We ran r²SCAN on LaCuC (C2/m) and found that its reflectance at 450 nm is 36 %, its reflectance at 550 nm is 43 %, its reflectance at 633 nm is 51 % and its reflectance at 650 nm is 52 %.
When V3O5F (Amm2) is calculated with HSE, the magnitude of the largest V magnetic moment within atomic spheres is 1.53 μ_B.